* Hg2SiS4 in I-42m: PET-OMAD-S+D3(BJ) (machine-learned potential) average volume per atom 22.8 A^3/atom
* MoZrN in P4/nmm: r2SCAN average volume per atom 13.5 A^3/atom
* Al3NbTi2 in P-3m1: PBEsol average volume per atom 16.1 A^3/atom
* Ni4CoFe in Pm: MACE-MPA-0 (machine-learned potential) average volume per atom 11.1 A^3/atom